{"compound": "Ir3Cu", "space_group": "P4/mmm, no. 123", "method": "HISS", "θD from elastic constants [K]": 416.6}
{"compound": "Cd4ZnSe5", "space_group": "I-4m2", "method": "PBEsol", "θD from elastic constants [K]": 195.8}